[HSE] Cl8In2Mg3 (C2/m, monoclinic): calculated band gap = 4.35 eV